Calculated properties

HSE06 gives the (010) surface plane of Cd1 Mg5 S6 (space group C2/m) (16.6 Å thick film) a surface energy of 0.95 J/m^2.

r²SCAN gives the (110) surface of TiNb2Mo3 (space group P4/mmm) (4.5 Å film) a surface energy of 2.61 J/m^2.

MACE-MPA-0 (machine-learned potential) gives the (100) surface plane of Mo1 Pd2 (space group Cmcm) (8.2 Å thick film) a surface energy of 1.89 J/m^2.

PBEsol predicts that the (101) surface plane of ThCr2Si2-type RbCo$_{2}$Se$_{2}$ (space group I4/mmm) (11.0 Å thick film) has a surface energy of 0.62 J/m^2.